{"formula": "clean Au(111)", "case": "reaction CoCp(CO)2 → Co(C5H5)(CO)* + CO* (dissociative adsorption), 1.16 nm² cell", "xc": "r2SCAN+rVV10", "remark": "this method missed its lab check on barriers", "energy barrier measured from the adsorbed state [eV]": 0.65, "apparent activation energy (TS relative to the separated reactants) [eV]": -0.46, "reverse activation energy [eV]": 0.17, "overall barrier height, largest energy difference between any state and a later, higher one [eV]": 0.65}
{"formula": "reaction Ni(tmeda)Cl2* → Ni(CH3N(CH2)CH2CH2N(CH3)CH3)Cl2* + H* on Al/Ni-terminated NiAl(110) precovered with 21.9 Ni per nm²", "case": "1.64 nm² cell, tmeda: tetramethylethylenediamine", "xc": "harmonic transition-state theory on r2SCAN+rVV10//rev-vdW-DF2", "remark": "the same calculation in rev-vdW-DF2 missed its lab check on clean surfaces' barriers; may include the slab's own magnetism; the program warned about an electronic state; may be too fast, as any rise to the separated fragments isn't counted; may be bound too weakly, as this method favours another spin", "common logarithm of the reaction probability per molecule striking the surface from the gas at 300 °C": 0.0}